Simulation summary

Q: What does rev-vdW-DF2//r²SCAN+rVV10 give for the reaction Al(CH3COO)* + CH3COOH(g) → Al(CH3COO)2* + H* (on O) at a top Al atom (originally bonded to 3 O) on α-Al2O3 (0001), clean surface (1.37 nm² surface cell) (remark: not checked against measurements)?
A: The ΔE_uptake of the ligand is -3.34 eV.

Q: What does HSE06-D3(BJ)//r²SCAN+rVV10 give for the reaction Hf* + NH3(g) → Hf(NH3)* at the added Hf atom (originally bonded to 6 F) on (100) surface of HfF4 with one extra HfF4 unit (1.52 nm² surface cell) (remark: not checked against measurements)?
A: The ΔE_uptake of the ligand is -1.61 eV.

Task: estimate the HSE06-D3(BJ)//r²SCAN+rVV10 result for the reaction GaCl3* + PMe3(g) → GaCl3(PMe3)* at a top Ga atom (originally bonded to 3 O) on clean (010) facet of β-Ga2O3 (1.37 nm² surface cell) (remark: not checked against measurements; a state may be metastable; the surface is metastable, as it has a lower form).
Answer: ΔE_uptake of the ligand -1.13 eV

Q: What does ωB97M-V//r²SCAN+rVV10 give for the reaction Hf* + Cl* + CH3OH(g) → Hf(OCH3)* + HCl(g) at a top Hf atom (originally bonded to 4 O and 3 Cl) on chlorine-terminated m-HfO2(-111) with a Cl surface density of 9.2 nm⁻² (1.31 nm² surface cell) (remark: not checked against measurements; includes the strain of a crowded layer; may include a rearrangement of the surface)?
A: The ΔE_uptake of the ligand is -0.67 eV.

Q: What does rev-vdW-DF2//r²SCAN+rVV10 give for the reaction Zr(CH3)3* + F* + CH4(g) → Zr(CH3)4* + HF(g) at a top Zr atom (originally bonded to 6 F) on ZrF4 (β polymorph), (100) surface (1.54 nm² surface cell) (remark: not checked against measurements)?
A: The ΔE_uptake of the ligand is 2.97 eV.

Task: estimate the rev-vdW-DF2//r²SCAN+rVV10 result for the reaction ZrCl* + F* + HCl(g) → ZrCl2* + HF(g) at a top Zr atom (originally bonded to already come out onto the surface, 6.4 Å from its site, and has 6 F) on ZrO2(-111) (monoclinic, fluorinated surface, 18.0 F/nm²) (with surface reconstruction, 1.33 nm² surface cell) (remark: not checked against measurements; the surface has many rebuilt forms, and lower ones may exist; the surface is metastable, as it has a lower form).
Answer: ΔE_uptake of the ligand 0.27 eV

Task: estimate the HSE06-D3(BJ)//r²SCAN+rVV10 result for the reaction Sc(CH3)* + F* + Al(CH3)3(g) → Sc(CH3)2* + AlF(CH3)2(g) at a top Sc atom (originally bonded to 5 F) on five-coordinate site of ScF3(100) (1.62 nm² surface cell) (remark: not checked against measurements; a state may be metastable).
Answer: ΔE_uptake of the ligand 1.11 eV

Task: estimate the r²SCAN+rVV10 result for the reaction Sn* + F* + Si(CH3)3(OCH3)(g) → Sn(OCH3)* + SiF(CH3)3(g) at a top Sn atom (originally bonded to 5 O and 1 F) on fluorinated rutile SnO2(110) (9.3 F/nm²) (1.29 nm² surface cell) (remark: not checked against measurements; a state may be metastable; sensitive to the slab's thickness).
Answer: ΔE_uptake of the ligand -0.33 eV

Q: What does HSE06-D3(BJ)//r²SCAN+rVV10 give for the reaction Al(CH3)2* + F* + Al(CH3)3(g) → Al(CH3)3* + AlF(CH3)2(g) at a top Al atom (originally bonded to 5 F) on α-AlF3(11-20) (1.39 nm² cell) (remark: not checked against measurements; a state may be metastable; includes a rearrangement of the surface)?
A: The ΔE_uptake of the ligand is 0.43 eV.

Q: What does RPBE//r²SCAN+rVV10 give for the reaction Si* + F* + CH3OH(g) → Si(OCH3)* + HF(g) at a top Si atom (originally bonded to 3 O and 1 F) on (101) surface of α-cristobalite SiO2 with 4.9 F/nm² (1.63 nm² surface cell) (remark: not checked against measurements)?
A: The ΔE_uptake of the ligand is 0.43 eV.

Q: What does ωB97M-V//r²SCAN+rVV10 give for the reaction Ni* + PMe3(g) → Ni(PMe3)* at a top Ni atom (originally bonded to 5 Cl) on (10-14) NiCl2 surface (1.44 nm² surface cell) (remark: not checked against measurements)?
A: The ΔE_uptake of the ligand is -1.53 eV.

Q: What does r²SCAN+rVV10 give for the reaction Ti(hfac)2* + F* + Hhfac(g) → Ti(hfac)3* + HF(g) at a top Ti atom (originally bonded to 4 O and 2 F) on anatase TiO2(101) after fluorination to 10.3 F nm⁻² (1.16 nm² surface cell) (remark: not checked against measurements; a state may be metastable; crowded by its periodic images; the last uptake includes an O atom's return to its site)?
A: The ΔE_uptake of the ligand is 0.32 eV.

Q: What does HSE06-D3(BJ)//r²SCAN+rVV10 give for the reaction InBr2* + F* + SiBr4(g) → InBr3* + SiFBr3(g) at a top In atom (originally bonded to 3 O and 3 F) on surface-fluorinated bixbyite In2O3(111) (F coverage: 3.4 atoms/nm²) (1.78 nm² surface cell) (remark: not checked against measurements; a state may be metastable)?
A: The ΔE_uptake of the ligand is -1.08 eV.

Q: What does rev-vdW-DF2//r²SCAN+rVV10 give for the reaction Zn* + F* + Htfac(g) → Zn(tfac)* + HF(g) (tfac = trifluoroacetylacetonate) at a top Zn atom (originally bonded to 4 F and 1 O) on fluorinated (10-10) facet of wurtzite-phase ZnO carrying 11.9 F per square nanometre (1.34 nm² surface cell) (remark: not checked against measurements; the surface is metastable, as it has a lower form)?
A: The ΔE_uptake of the ligand is -0.17 eV.

Task: estimate the HSE06-D3(BJ)//r²SCAN+rVV10 result for the reaction Ga(hfac)* + F* + Hhfac(g) → Ga(hfac)2* + HF(g) at the added Ga atom (originally bonded to 6 F) on (01-12) surface of GaF3 with one extra GaF3 unit (2.01 nm² surface cell) (remark: not checked against measurements).
Answer: ΔE_uptake of the ligand -0.62 eV

Task: estimate the rev-vdW-DF2//r²SCAN+rVV10 result for the reaction La* + F* + Si(CH3)3(OCH3)(g) → La(OCH3)* + SiF(CH3)3(g) at a top La atom (originally bonded to 9 F) on (0001) LaF3 surface (1.33 nm² surface cell) (remark: not checked against measurements).
Answer: ΔE_uptake of the ligand 0.00 eV

Task: estimate the ωB97M-V//r²SCAN+rVV10 result for the reaction Mg* + F* + HCl(g) → MgCl* + HF(g) at a top Mg atom (originally bonded to 5 F) on (110) MgF2 surface (1.58 nm² surface cell) (remark: not checked against measurements; a state may be metastable).
Answer: ΔE_uptake of the ligand 0.82 eV

Q: What does rev-vdW-DF2//r²SCAN+rVV10 give for the reaction Zr* + F* + HCOOH(g) → Zr(HCOO)* + HF(g) at a top Zr atom (originally bonded to already come out onto the surface, 6.4 Å from its site, and has 6 F) on fluorinated monoclinic ZrO2(-111), with 18.0 F per nm² (in a rebuilt form of the surface, 1.33 nm² cell) (remark: not checked against measurements; includes a rearrangement of the surface; the surface has many rebuilt forms, and lower ones may exist; the surface is metastable, as it has a lower form)?
A: The ΔE_uptake of the ligand is -0.08 eV.

Task: estimate the HSE06-D3(BJ)//r²SCAN+rVV10 result for the reaction Ni(CH3COO)* + CH3COOH(g) → Ni(CH3COO)2* + H* (on O) at a top Ni atom (originally bonded to 5 O) on bare NiO(100) (1.38 nm² cell) (remark: not checked against measurements).
Answer: ΔE_uptake of the ligand -0.83 eV

Q: What does rev-vdW-DF2//r²SCAN+rVV10 give for the reaction Zr* + F* + HCl(g) → ZrCl* + HF(g) at the added Zr atom (originally bonded to 6 F) on β-ZrF4(100) bearing one additional ZrF4 unit (1.54 nm² surface cell) (remark: not checked against measurements)?
A: The ΔE_uptake of the ligand is 0.29 eV.

Task: estimate the ωB97M-V//r²SCAN+rVV10 result for the reaction Zn* + en(g) → Zn(en)* (en = ethylenediamine) at a top Zn atom (originally bonded to 4 Cl) on δ-ZnCl2(100) (1.82 nm² cell) (remark: not checked against measurements).
Answer: ΔE_uptake of the ligand -1.39 eV

Q: What does HSE06-D3(BJ)//r²SCAN+rVV10 give for the reaction Al* + F* + Sn(acac)2(g) → Al(acac)* + SnF(acac)(g) at a top Al atom (originally bonded to 4 F and 2 O) on amorphous AlOF (in a rebuilt form of the surface, 1.39 nm² cell) (remark: not checked against measurements; one site of one small amorphous model)?
A: The ΔE_uptake of the ligand is -1.33 eV.